First-principles data

aniline adsorbed on bare amorphous HfO2, coverage 0.84 per nm², intact by RPBE-D3//r²SCAN+rVV10 (remark: not checked against measurements; one small patch, and a learned potential made the glass) → E_slab+ads − E_slab − E_ads,free -1.92 eV
NiCp2 adsorbed on Ni/Si-terminated NiSi(111) precovered with 2.6 N(CH3)2 per nm², 1.54 nm² cell by RPBE//rev-vdW-DF2 (remark: the same calculation in rev-vdW-DF2 missed its lab check on clean surfaces) → chemisorption or physisorption energy (negative if bound) 0.73 eV, ΔΔE_ads vs. clean surface (positive = weaker binding) 1.40 eV
HCHO adsorbed on Ru(0001) precovered with hexafluoroacetylacetonate at 1.3 per nm², 1.59 nm² cell, hfac: hexafluoroacetylacetonate by rev-vdW-DF2 (remark: this method missed its lab check on clean surfaces) → chemisorption or physisorption energy (negative if bound) -1.45 eV
SiH3Cl on Si-terminated CoSi2(111) pre-covered with 4.0 Cp nm⁻², 1.49 nm² cell by RPBE//rev-vdW-DF2 (remark: the same calculation in rev-vdW-DF2 missed its lab check on clean surfaces; the layer has a lower arrangement that the search missed) → chemisorption or physisorption energy (negative if bound) 0.21 eV
SiCl4 adsorbed on Si-terminated TaSi2(10-12) precovered with 6.5 I per nm², 1.53 nm² cell by optB88-vdW//rev-vdW-DF2 (remark: the same calculation in rev-vdW-DF2 missed its lab check on clean surfaces; the surface itself rearranges; an adsorbed state may be short-lived; the search may have missed a lower arrangement of the layer) → chemisorption or physisorption energy (negative if bound) -0.51 eV, ΔΔE_ads vs. clean surface (positive = weaker binding) 0.02 eV
acetylacetone (enol) adsorbed on bare α-Al2O3(1-102), coverage 0.82 per nm², intact by HSE06-D3//r²SCAN+rVV10 (remark: at best metastable, as a reacted form is lower in r2SCAN+rVV10) → E_slab+ads − E_slab − E_ads,free -2.10 eV
AlH2Cl on the Al/Ru-terminated (110) surface of RuAl by r²SCAN+rVV10//rev-vdW-DF2 (remark: the same calculation in rev-vdW-DF2 missed its lab check; the slab's lower magnetic state isn't used) → chemisorption or physisorption energy (negative if bound) -4.35 eV, energy of formation from Al(s), HCl(g) and H2(g) -4.44 eV
AlH(CH3)2* on Al/Sc-terminated Al3Sc(111) precovered with 8.6 Cl*/nm², 1.16 nm² cell by rev-vdW-DF2 (remark: this method missed its lab check on clean surfaces) → chemisorption or physisorption energy (negative if bound) -1.29 eV
GaMe3 adsorbed on bare monoclinic ZrO2(001), coverage 0.93 per nm², intact by ωB97M-V//r²SCAN+rVV10 (remark: not checked against measurements; the surface is metastable, as it has a lower form) → E_slab+ads − E_slab − E_ads,free -1.61 eV
acetic acid adsorbed on fluorinated rutile GeO2(110), with 5.6 terminal F and 5.6 bridging F per nm², coverage 0.93 per nm², intact by HSE06-D3//r²SCAN+rVV10 (remark: not checked against measurements; depends on the slab's thickness; at best metastable, as a reacted form is lower in r2SCAN+rVV10) → E_slab+ads − E_slab − E_ads,free -0.45 eV
CH3NCH2/Ni2Al3(10-11) (Al-terminated) by rev-vdW-DF2 (remark: this method missed its lab check) → chemisorption or physisorption energy (negative if bound) -2.53 eV, formation energy w.r.t. CH4(g) + NH3(g) + H2(g) 0.58 eV
CO adsorbed on AlN(10-10), with one F on each top Al and one H on each top N, coverage 1.08 per nm², intact by RPBE-D3//r²SCAN+rVV10 (remark: not checked against measurements) → E_slab+ads − E_slab − E_ads,free -0.25 eV
SiMe3(NHSiMe3) adsorbed on bare In0.5Ga0.5As(110), coverage 0.51 per nm², intact by r²SCAN+rVV10 (remark: this method missed its lab check; the alloy is an ordered stand-in) → E_slab+ads − E_slab − E_ads,free -0.92 eV
Mo(PhMe)2 adsorbed on Mo(110) precovered with 1.1 PhMe per nm², 1.75 nm² cell by r²SCAN+rVV10//rev-vdW-DF2 (remark: the same calculation in rev-vdW-DF2 missed its lab check on clean surfaces) → chemisorption or physisorption energy (negative if bound) -1.95 eV, ΔΔE_ads vs. clean surface (positive = weaker binding) 0.39 eV
NF3/hydroxylated bixbyite In2O3(111), bridging OH density 3.4 nm⁻², coverage 0.56 per nm², intact by rev-vdW-DF2//r²SCAN+rVV10 (remark: not checked against measurements; at best metastable, as a reacted form is lower in r2SCAN+rVV10) → E_slab+ads − E_slab − E_ads,free -0.24 eV
PF3 adsorbed on Al/Rh-terminated RhAl(110) precovered with 11.9 Al per nm², 1.01 nm² cell by r²SCAN+rVV10//rev-vdW-DF2 (remark: the same calculation in rev-vdW-DF2 missed its lab check on clean surfaces) → chemisorption or physisorption energy (negative if bound) -0.57 eV, ΔΔE_ads vs. clean surface (positive = weaker binding) 1.57 eV
CH3CH2I on acac-precovered Rh(111) (1.9 acac/nm²), 1.57 nm² cell, acac: acetylacetonate by optB88-vdW//rev-vdW-DF2 (remark: the same calculation in rev-vdW-DF2 missed its lab check on clean surfaces) → chemisorption or physisorption energy (negative if bound) -1.23 eV
HF adsorbed on Si-terminated tetragonal WSi2(112) precovered with 12.1 F per nm², 1.24 nm² cell by optB88-vdW//rev-vdW-DF2 (remark: the same calculation in rev-vdW-DF2 missed its lab check on clean surfaces; the surface itself rearranges; an adsorbed state may be short-lived; the layer has a lower arrangement that the search missed; the search may have missed a lower arrangement of the layer; may include a further rebuilding of the surface) → chemisorption or physisorption energy (negative if bound) -0.36 eV, ΔΔE_ads vs. clean surface (positive = weaker binding) -0.09 eV
XeF2 adsorbed on Si(100)-(2×1), with one NH2 and one H on each dimer, and every NH2 on the same side of the row, coverage 0.85 per nm², intact by r²SCAN+rVV10 (remark: not checked against measurements; at best metastable, as a reacted form is lower in r2SCAN+rVV10) → E_slab+ads − E_slab − E_ads,free -0.34 eV
SiMe3Cl adsorbed on α-cristobalite SiO2(101) with 4.9 Cl per nm², coverage 0.61 per nm², intact by rev-vdW-DF2//r²SCAN+rVV10 (remark: not checked against measurements) → E_slab+ads − E_slab − E_ads,free -0.29 eV
Ru(EtCp)2 adsorbed on bare GaAs(110), coverage 0.74 per nm², intact by RPBE-D3//r²SCAN+rVV10 (remark: the same calculation in r2SCAN+rVV10 missed its lab check) → E_slab+ads − E_slab − E_ads,free -0.70 eV
ZnEt2 adsorbed on bare anatase TiO2(001), coverage 0.78 per nm², intact by RPBE-D3//r²SCAN+rVV10 (remark: not checked against measurements; the real surface's reconstruction is left out; the surface is metastable, as it has a lower form; at best metastable, as a reacted form is lower in r2SCAN+rVV10; a bond of the surface opens) → E_slab+ads − E_slab − E_ads,free -1.07 eV
CH4 adsorbed on a hydroxylated MgO(111) surface with a bridging OH density of 13.1 nm⁻², coverage 1.09 per nm², intact by HSE06-D3//r²SCAN+rVV10 (remark: not checked against measurements) → E_slab+ads − E_slab − E_ads,free -0.17 eV
EtSH adsorbed on bare diamond(100), with symmetric dimers (2×1), coverage 0.99 per nm², intact by rev-vdW-DF2//r²SCAN+rVV10 (remark: the same calculation in r2SCAN+rVV10 missed its lab check; at best metastable, as a reacted form is lower in r2SCAN+rVV10) → E_slab+ads − E_slab − E_ads,free -0.56 eV